We ran PBEsol on γ-TaNO (+1.6% uniaxial deformation along [001], cell otherwise fixed) and found that its strain energy Es is 4.182 meV atom⁻¹ and its uniaxial stress σ (positive in tension) is 6.478 GPa.

We ran PET-OMat-S (machine-learned potential) on monoclinic ordered In0.5Ga0.25Al0.25N in Cm (uniaxial strain ε = -0.75% along [100]) and found that its strain energy Es is 0.630 meV atom⁻¹ and its uniaxial stress σ (positive in tension) is -1.978 GPa.

When orthorhombic ordered Zr0.5Ti0.5Si in Pmn2_1 (uniaxial strain ε = -3% along [010]) is calculated with r²SCAN, the strain energy Es is 8.961 meV atom⁻¹ and the uniaxial stress σ (positive in tension) is -5.773 GPa.

We ran PBEsol on tetragonal CuCo3 in I4/mmm (-1.6% biaxial strain parallel to (110)) (remark: doubtful) and found that its strain energy Es is 7.278 meV atom⁻¹.